Formula & Space group & System & Method & Remark & Surface energy [J m⁻²] \\
\hline
Pd2AgZn6 & P-62m & (10-10) surface, 12.8 Å film & r2SCAN+SOC & doubtful: it includes the strain energy of another functional's geometry & 1.22 \\